DFT results

With r2SCAN+rVV10, we obtain for Cs2Se (caesium selenide) (No. 62) (at T = 300 K) an upper cut-off frequency enclosing 50% of the integrated spectral thermal conductivity κ(ω) for 100 nm grains of 25 cm-1 and an upper cut-off frequency enclosing 90% of the integrated spectral thermal conductivity κ(ω) for 100 nm grains of 72 cm-1.

With DFT-r2SCAN, we obtain for Ti3Si (P42/n) (at 600 K) a third-order force as a percentage of the second-order force for classical thermal displacements of 20, a percentage contribution of four-phonon processes to the scattering of heat-carrying phonons of 7 and a 100 × κC/(κP + κC) of 10.